a 4-layer stack of InSe in AbbA BccB AbbA BccB stacking, sites lettered from the bottom, anions in capitals
functional: rev-vdW-DF2 with spin-orbit coupling
remark: not checked against measurements
avg. ESP at layer 2 atoms minus avg. ESP at layer 1 atoms (bottom-up numbering): 10.2 mV
avg. ESP at layer 3 atoms minus avg. ESP at layer 2 atoms (bottom-up numbering): 12.7 mV
avg. ESP at layer 4 atoms minus avg. ESP at layer 3 atoms (bottom-up numbering): -30.7 mV

Na atom dissolved interstitially in amorphous SiOCN with 11% H content, Fermi level at mid-gap
functional: DD-PBE0 on r2SCAN geometries
remark: not checked against measurements; the glass is a bond-switching model
equilibrium charge state: 1 e